Computed values

MACE-MPA-0 (machine-learned potential) gives Mn2Co2Al7 in C2/m (+1% biaxial strain in the (001) plane) a cell volume per atom of 13.6 Å³ per atom.